{"compound": "AgAsO3 (110)", "space_group": "C2/m", "system": "4.1 Å thin film", "method": "PBEsol", "ionization potential [eV]": 6.28}